Computed values

DFT-r2SCAN predicts that Na2ZnC2O6 [R-3] has a splitting of the top two valence bands of 0.09 eV.
r2SCAN+rVV10 gives LiBa2AlS4 [P21/m] a splitting of the top two valence bands of 0.09 eV.
r2SCAN+rVV10 gives NdRbS2 [R-3m] a splitting of the top two valence bands of 0.00 eV.
r2SCAN+rVV10 gives Sc7CoBr12 [R-3] a splitting of the top two valence bands of 0.00 eV.